Calculated properties

RPBE on rescaled PBEsol geometries run on Co (P63/mmc), free-standing 1.1 nm thick (11-20) film, 9 atomic layers, 300 K, current along [1-100] (remark: not checked against measurements; a lower magnetic state may have been missed) finished: ballistic conductance per unit width at E − EF = -0.2 eV = 11.8 G₀/nm, ballistic conductance per unit width at E − EF = -0.1 eV = 11.4 G₀/nm, ballistic conductance per unit width at E − EF = +0.1 eV = 11.3 G₀/nm, ballistic conductance per unit width at E − EF = +0.2 eV = 11.7 G₀/nm
r²SCAN run on C1 Ta1 (Fm-3m, #225), free-standing (110) nanofilm (thickness 1.74 nm), 11-atomic-layer film with current flowing along [1-10] at 300 K (remark: not checked against measurements) finished: Sharvin conductance per unit width = 15.2 G₀/nm, ballistic conductance per unit area = 0.679 ×10¹⁵ S/m², ballistic conductance per unit area relative to bulk = 0.633, σ/σ_bulk in the constant relaxation time approximation with τ = τ_bulk = 0.372
PBEsol + non-self-consistent spin-orbit coupling on rescaled r²SCAN geometries run on Al3Hf (I4/mmm), free-standing 3.05 nm thick (112) film, D022 structure, 13 atomic layers, 300 K, current along [11-1] (remark: not checked against measurements) finished: Sharvin conductance per unit width = 12.8 G₀/nm, ballistic conductance per unit area = 0.326 ×10¹⁵ S/m², ballistic conductance per unit area relative to bulk = 0.680, σ/σ_bulk in the constant relaxation time approximation with τ = τ_bulk = 0.453
PBEsol on rescaled r²SCAN geometries run on Al2 Sc1 (Fd-3m, #227), free-standing (100) nanofilm (thickness 0.5 nm), 5-layer slab, both surfaces Al-terminated, T = 300 K, transport along the lower-conductance in-plane <110> direction (remark: not checked against measurements) finished: Sharvin conductance per unit width = 2.88 G₀/nm, ballistic conductance per unit area = 0.445 ×10¹⁵ S/m², ballistic conductance per unit area relative to bulk = 0.817, σ/σ_bulk in the constant relaxation time approximation with τ = τ_bulk = 0.962
PBEsol on rescaled r²SCAN geometries run on Ru (P63/mmc), free-standing 1.17 nm thick (10-10) film, 10 atomic layers, both faces Ru-terminated and cut 0.78 Å above the next layer, with 8.7 F atoms/nm² adsorbed in an ordered layer on the top face, 300 K, current along [1-210] (remark: not checked against measurements; functionals differ widely on its moments) finished: Sharvin conductance per unit width = 18.8 G₀/nm, ballistic conductance per unit area = 1.25 ×10¹⁵ S/m², ballistic conductance per unit area relative to bulk = 0.851, σ/σ_bulk in the constant relaxation time approximation with τ = τ_bulk = 0.584, percentage of ballistic conductance carried by majority-spin electrons = 50 %, ballistic conductance normalized to the clean-film value in the same crystallographic direction = 0.894
PBEsol + non-self-consistent spin-orbit coupling on rescaled r²SCAN geometries run on N1 Ta2 (P-3m1, #164), free-standing (0001) nanofilm (thickness 0.49 nm), 3 atomic layers thick, terminated on each side by Ta 1.26 Å above the next N plane before relaxation, current in the [11-20] direction at 300 K (remark: not checked against measurements) finished: ballistic conductance per unit width at E − EF = -0.2 eV = 5.25 G₀/nm, ballistic conductance per unit width at E − EF = -0.1 eV = 5.15 G₀/nm, ballistic conductance per unit width at E − EF = +0.1 eV = 5.77 G₀/nm, ballistic conductance per unit width at E − EF = +0.2 eV = 6.07 G₀/nm
r²SCAN run on Co1 Si1 (P213, #198), free-standing (110) nanofilm (thickness 1.86 nm), 36-atomic-layer slab, Si-terminated on both sides, each cut 0.58 Å above the next Co/Si layer, transport along [1-10] at 300 K (remark: not checked against measurements; magnetic here, unlike the bulk, perhaps spuriously; functionals differ widely on its moments) finished: Sharvin conductance per unit width = 3.14 G₀/nm, ballistic conductance per unit area = 0.131 ×10¹⁵ S/m², ballistic conductance per unit area relative to bulk = 1.98, σ/σ_bulk in the constant relaxation time approximation with τ = τ_bulk = 2.33, percentage of ballistic conductance carried by majority-spin electrons = 57 %
PBEsol on rescaled r²SCAN geometries run on As1 Nb1 (I41md, #109), free-standing (112) nanofilm (thickness 1.13 nm), thickness: 10 atomic layers, non-equivalent faces, top termination: Nb, top-side adsorbate: Cl (ordered, 3.2 atoms/nm²), T = 300 K, J ∥ [11-1] (remark: not checked against measurements; functionals differ widely on its moments) finished: Sharvin conductance per unit width = 3.13 G₀/nm, ballistic conductance per unit area = 0.216 ×10¹⁵ S/m², ballistic conductance per unit area relative to bulk = 6.63, σ/σ_bulk in the constant relaxation time approximation with τ = τ_bulk = 3.67, percentage of ballistic conductance carried by majority-spin electrons = 55 %, ballistic conductance normalized to the clean-film value in the same crystallographic direction = 1.11
PBEsol on rescaled r²SCAN geometries run on Pd2Al3 (P-3m1), free-standing 3 nm thick (10-10) film, 25 atomic layers, both faces Al-terminated, 300 K, current along [0001] (remark: not checked against measurements) finished: ballistic conductance per unit width at E − EF = -0.2 eV = 14.5 G₀/nm, ballistic conductance per unit width at E − EF = -0.1 eV = 13.4 G₀/nm, ballistic conductance per unit width at E − EF = +0.1 eV = 13.4 G₀/nm, ballistic conductance per unit width at E − EF = +0.2 eV = 13.6 G₀/nm
PBEsol on rescaled r²SCAN geometries run on Si2 Ta1 (P6222, #180), free-standing (0001) nanofilm (thickness 0.22 nm), 1 atom thick, at 300 K, current in the [11-20] direction (remark: not checked against measurements; the relaxation wasn't fully converged) finished: ballistic conductance per unit width at E − EF = -0.2 eV = 5.41 G₀/nm, ballistic conductance per unit width at E − EF = -0.1 eV = 6.45 G₀/nm, ballistic conductance per unit width at E − EF = +0.1 eV = 5.62 G₀/nm, ballistic conductance per unit width at E − EF = +0.2 eV = 4.73 G₀/nm